According to r2SCAN, rhombohedral ordered Sc₀.₆₂₅Al₀.₃₇₅N in R3̄m (pressurized to 12 GPa) has a V/N of 10 A^3/atom. At the GFN1-xTB (tight binding) level, trigonal GeSi₅C₆ in P3m1 ((0001) biaxial strain, ε∥ = -4.5%, ε⊥ = 0) (remark: without LO-TO splitting) shows a highest Γ-point phonon frequency of 859 cm-1. At the PBE level, monoclinic Pb₆S₅Se in C2/m (pressurized to 8 GPa) shows a V/N of 24 A^3/atom. According to revPBE, rhombohedral Co₃PdFe₃ in R3 has a V/N of 12 A^3/atom.